Computed values

compound; symmetry; theory; result
baddeleyite-type NbON; -; r2SCAN, without spin-orbit coupling, at 300 K; "DOS effective mass of electrons m_de 1.29 m_0; DOS effective mass m_d* for holes 3.12 m_0"
hexagonal InAlO3; No. 194; r2SCAN, without spin-orbit coupling, at 300 K; "DOS effective mass of electrons m_de 0.30 m_0; DOS effective mass m_d* for holes 6.23 m_0"
Cu7AsS6; P213; r2SCAN; "DOS effective mass of electrons m_de 0.35 m_0; DOS effective mass m_d* for holes 9.31 m_0; smallest vertical gap to the next band up among states near the conduction band edge 1.25 eV; lightest principal electron mass 0.40 m_0; maximum directional electron effective mass 0.40 m_0; magnitude of the exchange splitting of the conduction band edge 0.00 eV"
LiNbO3-type ZnSnO3; R3c; r2SCAN+rVV10; "DOS effective mass of electrons m_de 0.23 m_0; DOS effective mass m_d* for holes 7.21 m_0; smallest vertical gap to the next band up among states near the conduction band edge 4.38 eV; lightest principal electron mass 0.23 m_0; maximum directional electron effective mass 0.23 m_0; magnitude of the exchange splitting of the conduction band edge 0.00 eV"
monoclinic ZrVO4; No. 13; r2SCAN+rVV10; "DOS effective mass of electrons m_de 1.83 m_0; DOS effective mass m_d* for holes 2.42 m_0; smallest vertical gap to the next band up among states near the conduction band edge 0.41 eV; lightest principal electron mass 2.27 m_0; maximum directional electron effective mass 3.50 m_0; magnitude of the exchange splitting of the conduction band edge 0.82 eV"
rhombohedral CdGa4Sb4Se; No. 160; r2SCAN+rVV10; "DOS effective mass of electrons m_de 0.04 m_0; DOS effective mass m_d* for holes 0.90 m_0; smallest vertical gap to the next band up among states near the conduction band edge 0.20 eV; lightest principal electron mass 0.05 m_0; maximum directional electron effective mass 0.06 m_0; magnitude of the exchange splitting of the conduction band edge 0.00 eV"
CaY2O4; Fd-3m; r2SCAN+rVV10; "DOS effective mass of electrons m_de 1.23 m_0; DOS effective mass m_d* for holes 8.35 m_0; smallest vertical gap to the next band up among states near the conduction band edge 0.00 eV; lightest principal electron mass 0.71 m_0; maximum directional electron effective mass 0.71 m_0; magnitude of the exchange splitting of the conduction band edge 0.00 eV"
Mg2GaPN4; Pmn21; r2SCAN+rVV10; "DOS effective mass of electrons m_de 0.33 m_0; DOS effective mass m_d* for holes 3.49 m_0; smallest vertical gap to the next band up among states near the conduction band edge 1.36 eV; lightest principal electron mass 0.24 m_0; maximum directional electron effective mass 0.45 m_0; magnitude of the exchange splitting of the conduction band edge 0.00 eV"
orthorhombic GdBiS3; No. 62; r2SCAN+rVV10; "DOS effective mass of electrons m_de 1.15 m_0; DOS effective mass m_d* for holes 1.89 m_0; smallest vertical gap to the next band up among states near the conduction band edge 0.01 eV; lightest principal electron mass 0.55 m_0; maximum directional electron effective mass 1.75 m_0; magnitude of the exchange splitting of the conduction band edge 0.00 eV"
cubic Na3SbSe4; -; r2SCAN; "DOS effective mass of electrons m_de 0.59 m_0; DOS effective mass m_d* for holes 2.55 m_0; smallest vertical gap to the next band up among states near the conduction band edge 2.08 eV; lightest principal electron mass 0.62 m_0; maximum directional electron effective mass 0.62 m_0; magnitude of the exchange splitting of the conduction band edge 0.00 eV"
tetragonal Ga4GeSb2Te; No. 121; r2SCAN+rVV10; "DOS effective mass of electrons m_de 0.18 m_0; DOS effective mass m_d* for holes 0.77 m_0; smallest vertical gap to the next band up among states near the conduction band edge 0.45 eV; lightest principal electron mass 0.12 m_0; maximum directional electron effective mass 0.13 m_0; magnitude of the exchange splitting of the conduction band edge 0.00 eV"
cubic perovskite SrSnO3; -; r2SCAN+rVV10; "DOS effective mass of electrons m_de 0.23 m_0; DOS effective mass m_d* for holes 5.35 m_0; smallest vertical gap to the next band up among states near the conduction band edge 3.45 eV; lightest principal electron mass 0.24 m_0; maximum directional electron effective mass 0.24 m_0; magnitude of the exchange splitting of the conduction band edge 0.00 eV"